Calculated properties

[r²SCAN] tetragonal YCuP2 [P4/nmm], (001) slab, top layer a half-occupied layer of P, then Y: tensile surface stress τ averaged over in-plane directions = -0.1 N/m
[r2SCAN+rVV10] orthorhombic Bi2SeS2 [Immm], (101) slab, top layer a half-occupied layer of Se, then S: tensile surface stress τ averaged over in-plane directions = 0.1 N/m
[r²SCAN] La3TlC [Pm-3m], (111) surface, ending in half a plane of C over La3Tl: tensile surface stress τ averaged over in-plane directions = 0.9 N/m
[r²SCAN] atokite (Pd3Sn), (111) slab, top layer Pd3Sn, then Pd3Sn: tensile surface stress τ averaged over in-plane directions = 1.8 N/m
[r²SCAN] TaV2O6 [P42/mnm], (100) surface, ending in 3 O over TaV2: tensile surface stress τ averaged over in-plane directions = 0.3 N/m
[r²SCAN] cubic Rh2As [Fm-3m], (110) slab, top layer Rh2As, then Rh2As: tensile surface stress τ averaged over in-plane directions = 2.2 N/m
[r²SCAN] hexagonal BaNi9P5 [P63/mmc], (0001) slab, top layer a half-occupied layer of Ba, then P: tensile surface stress τ averaged over in-plane directions = 0.4 N/m
[r²SCAN] tetragonal Fe2Pd3Au [P4/mmm], (101) slab, top layer FePd, then PdAu: tensile surface stress τ averaged over in-plane directions = 1.6 N/m
[r²SCAN] orthorhombic Pt5Al3 [Pbam], (041) slab, top layer Pt2Al, then PtAl: tensile surface stress τ averaged over in-plane directions = 3.8 N/m
[r2SCAN+rVV10] K2PtBr4 [P4/mmm], (110) surface, ending in half a plane of K over Br: tensile surface stress τ averaged over in-plane directions = -0.1 N/m
[r²SCAN] La2MgZnSe5 [Cmc21], (010) surface, ending in Se over Mg: tensile surface stress τ averaged over in-plane directions = 2.0 N/m
[r²SCAN] chalcopyrite TlCuS2 [I-42d], (101) slab, top layer a half-occupied layer of S, then Cu: tensile surface stress τ averaged over in-plane directions = 0.5 N/m
[r2SCAN+rVV10] monoclinic BaSnSiSe4 [P21/m], (100) slab, top layer 2 Se, then Si: tensile surface stress τ averaged over in-plane directions = 0.1 N/m
[r²SCAN] GdRhIn2 [Cmcm], (010) surface, ending in Gd over 2 In: tensile surface stress τ averaged over in-plane directions = 1.2 N/m
[r2SCAN+rVV10] monoclinic Zn3Sb2 [C2/m], (100) slab, top layer Zn, then Sb: tensile surface stress τ averaged over in-plane directions = -0.4 N/m
[r²SCAN] CaIrIn2Ga2 [Pmma], (101) surface, ending in half a plane of Ga over Ca: tensile surface stress τ averaged over in-plane directions = 0.6 N/m